First-principles data

Task: estimate the r²SCAN+SOC result for KRbReBr₆ (F4̄3m) (remark: not the ground state).
Answer: effective mass of electrons 1.50 m0

Task: estimate the mBJ result for BaAu₂SnSe₄ (I222).
Answer: effective mass of electrons 0.58 m0

Q: What does rVV10 give for an ultrathin sheet of In₃Ga₃S₂Te₄ (Cm) (layer number N = 1)?
A: The effective mass of electrons is 0.29 m0.

Task: estimate the r2SCAN result for In₄HfSn₂O₁₂ (P1).
Answer: effective mass of electrons 0.25 m0

Q: What does HSE06 give for Sr₄Ti₂MoRuO₁₂ (I4/mmm)?
A: The effective mass of electrons is 1.05 m0.

Task: estimate the r²SCAN+D3(BJ) result for In5Ga3Te2Se4S2 (Pm).
Answer: effective mass of electrons 0.15 m0

Q: What does optB88-vdW give for NaAlSe2 (C2/m)?
A: The effective mass of electrons is 0.27 m0.

Q: What does PBEsol give for RbNaTeBr₆ (P312)?
A: The effective mass of electrons is 1.43 m0.